DFT results

tetragonal Sr4CaS5 (100) surface (I4/mmm, No. 139), 8.4 Å film by HISS → electron affinity 1.67 eV